{"formula": "a regular Si atom (as a self-trapping site) near the interface of SiO2 on the polar faces of 4H-SiC (model 3)", "case": "1.9 Å into the amorphous SiO2 from interface 2, the C face, (000-1), of 4H-SiC against SiO2, at a site bonded to 4 O", "xc": "HSE", "remark": "one site in one model; shallow levels aren't counted", "stable charge state across the 4H-SiC band gap [e]": 0.00}